uranium tungsten oxide (UWO₅) (P222₁) (temperature: 300, mass of: W, mass: 48.0) was studied in Boltzmann equation in r2SCAN, with W's mass set to 48 (remark: without scattering by electrons or spins), where its κl,b (300 K, BTE, r2SCAN, mass substitution on one element) equals 5.91 W m-1 K-1 and its κL along c at 300 K (r2SCAN BTE, mass of one atomic species changed) equals 8.95 W m-1 K-1.

Cu₂HgSnSeS₃ (Cm) (temperature: 300, mass of: Hg, mass: 112.4) was studied in Boltzmann equation in r2SCAN, with Hg's mass set to 112.4 (remark: without scattering by electrons), where its κl,b (300 K, BTE, r2SCAN, mass substitution on one element) equals 2.79 W m-1 K-1 and its κL along c at 300 K (r2SCAN BTE, mass of one atomic species changed) equals 2.25 W m-1 K-1.

Within Boltzmann equation in r2SCAN, with In's mass set to 27, gadolinium indium oxide (GdInO₃) (P6₃cm) (temperature: 300, mass of: In, mass: 27.0) (remark: without scattering by spins) is found to have a κl,b (300 K, BTE, r2SCAN, mass substitution on one element) of 11.96 W m-1 K-1 and a κL along c at 300 K (r2SCAN BTE, mass of one atomic species changed) of 11.72 W m-1 K-1.

calcium ruthenium oxide (CaRuO₄) (P2/c) (temperature: 300, grain: 50, mass of: Ca, mass: 24.3) was studied in Boltzmann equation in r2SCAN, with Ca's mass set to 24.3 (remark: without scattering by spins), where its κl,b (300 K, BTE, r2SCAN, mass substitution on one element) equals 3.19 W m-1 K-1, its κL along c at 300 K (r2SCAN BTE, mass of one atomic species changed) equals 4.87 W m-1 K-1 and its κl,avg (T = 300 K, grain size 50 nm, BTE/r2SCAN, mass of one species altered) equals 2.96 W m-1 K-1.

hafnium platinum carbide (Hf₆PtC₄) (Cmcm) (temperature: 300, mass of: C, mass: 48.0) was studied in Boltzmann equation in r2SCAN, with C's mass set to 48 (remark: without scattering by electrons; metallic, and in good metals electrons carry most of the heat; the lattice part leaves out scattering by electrons, so may be too high), where its κl,b (300 K, BTE, r2SCAN, mass substitution on one element) equals 10.77 W m-1 K-1 and its κL along c at 300 K (r2SCAN BTE, mass of one atomic species changed) equals 7.06 W m-1 K-1.